Computed values

1. H diffusion along the coincidence interface of Ru(0001) with two sheets of graphene, surface cell ratio 13:16, relative rotation 13.9°, residual graphene strain -1% / -1%: rev-vdW-DF2 (remark: the same calculation in r2SCAN missed its lab check; an idealized interface) segregation energy, E_seg, with respect to the most stable bulk site in Ru (negative for attraction) -0.51 eV
2. platinum diffusion along the (11-21)[1-100] symmetric tilt grain boundary in hexagonal close-packed ruthenium: r2SCAN (remark: this method missed its lab check) segregation energy, E_seg, with respect to the most stable bulk site in Ru (negative for attraction) -0.15 eV